DFT results

tetragonal Rb2SnH5F in I4mm, +2.25% [100] uniaxial strain by r2SCAN -> calculated minimum vertical band gap 2.664 eV
orthorhombic Zn3STe2 in Imm2 by r2SCAN0 -> calculated minimum vertical band gap 3.099 eV
orthorhombic ScSiNO2 in Imma by HSE06 -> calculated minimum vertical band gap 2.885 eV
monoclinic Al3Ga3S6TeSe2 in Cm, +3% isotropic strain within the (001) plane by BLYP+D3(BJ) -> calculated minimum vertical band gap 0.732 eV
CsCl-type barium selenide by LDA+SOC -> calculated minimum vertical band gap 1.137 eV [lab value: BaSe (NaCl type, Fm-3m): smallest direct gap = 3.66 eV (single crystal, 2 K, direct gap at X point)]
trigonal InAl5PAs5 in P3m1 by M05-2X -> calculated minimum vertical band gap 4.092 eV
cubic KNbO3 (potassium niobate) in Pm-3m, +1% [001] uniaxial strain by HSE06 -> calculated minimum vertical band gap 3.531 eV, optical transition energy (median) 7.192 eV, elastic strain energy 1.404 meV atom⁻¹, tension-positive uniaxial stress 3.876 GPa
monoclinic C4H3N3 in Pc, ε = +4.5% along [001], all other strain components zero by HSE06+D3 -> calculated minimum vertical band gap 5.649 eV, elastic strain energy 2.709 meV atom⁻¹, tension-positive uniaxial stress 1.869 GPa